GGA-PBE predicts that ZrGe3O8 [P2/m] has a volume of 10.7 Å³ per atom.
GGA-PBE gives a neutral chlorine vacancy defect in a sheet of Cu2WP2Cl2 (28-atom supercell) (remark: doubtful) an ionization potential of 4.74 eV.
GGA-PBE predicts that a neutral tantalum-on-niobium antisite defect in hexagonal ordered Ta0.5Nb0.5N [P-6m2, #187] (36-atom supercell) has a density of states within about 0.4 eV of the Fermi level of 0.083 states/eV per atom.
Experimentally, MgO (Fm-3m) has an electron affinity of 1.2 eV. GGA-PBE predicts that the (100) surface of MgO [P42/mnm] (13.9 Å film) has an electron affinity of 2.53 eV.
GGA-PBE predicts that the (100) facet of tetragonal AlNO4 [I-4, #82] (film thickness 6.9 Å) has a surface energy of -0.59 J/m².
PBE+D3 predicts that monoclinic CsK3Pb2O6 [Pm, #6] has a mean electron mass of 0.45 electron masses.
SCAN gives GeSiO4 [P21/c] a hole mass (harmonic mean over directions) of 1.302 m_e.
r2SCAN meta-GGA predicts that a neutral selenium-on-cadmium antisite defect (site 2 of 2) in a sheet of Cd2AsPSe6 (30-atom supercell) (remark: doubtful) has an electron affinity of 4.85 eV.